DFT results

Within LDA, triclinic BeGe2MgP3Sb [P1, no. 1] (remark: doubtful: it includes the strain energy of another functional's geometry) is found to have a mixing energy relative to Be2Ge2P3Sb and Mg2Ge2P3Sb in the C2 structure of 38.94 meV per atom.